Ga [#166], spin-restricted by r2SCAN -> formation energy 0.1 eV/atom
ScNbTe3 [#160] by PBEsol -> formation energy -0.7 eV/atom
Zr8Tc [R-3] by r2SCAN -> volume 22 Å³ per atom
RhIrB2 [#187] by r2SCAN -> total magnetic moment per atom 0.0 Bohr magnetons per atom